{"compound": "SiHMe3 adsorbed on Si(100)-(2×1), with one NH2 and one H on each dimer, and every NH2 on the same side of the row", "system": "coverage 0.85 per nm², intact", "method": "r²SCAN+rVV10", "surface distortion energy [eV]": 0.01, "E(adsorbate in adsorbed geometry) − E(relaxed free adsorbate) [eV]": 0.01, "E_int between the deformed adsorbate and surface [eV]": -0.40, "ΔE_c,nl on adsorption (nonlocal dispersion term) [eV]": -0.25}
{"compound": "AlMe2Cl adsorbed on bare monoclinic HfO2(-111)", "system": "coverage 0.76 per nm², intact", "method": "r²SCAN+rVV10", "surface distortion energy [eV]": 0.80, "E(adsorbate in adsorbed geometry) − E(relaxed free adsorbate) [eV]": 0.92, "E_int between the deformed adsorbate and surface [eV]": -4.66, "ΔE_c,nl on adsorption (nonlocal dispersion term) [eV]": -0.43}